DFT results

formula	space group	case	functional	QTAIM atomic charge of C in the ground state [e]	Δq_Bader(C) relative to the pristine bulk [e]
4H-SiC	P63mc	P on Si's site next to interstitial O, 4H polytype, charge +1, on the Si site with 4 C at 1.88 to 1.89 Å and the C site with 4 Si at 1.88 to 1.90 Å, atom: C with 1 O at 1.40 Å, 1 P at 1.78 Å and 2 Si at 1.87 to 1.91 Å, 1.4 Å from the defect	DFT-r2SCAN	-1.31	1.42